Task: estimate the DFT (r2SCAN) result for NaAgAl2S4 (#82) (-1% biaxial strain in the (001) plane).
Answer: lowest optical phonon frequency at Γ (imaginary shown as negative) 59.25 cm^-1

Q: What does hybrid DFT (HSE06) give for CaLaPd2As2 (#164)?
A: The lowest optical phonon frequency at Γ (imaginary shown as negative) is 71.64 cm^-1.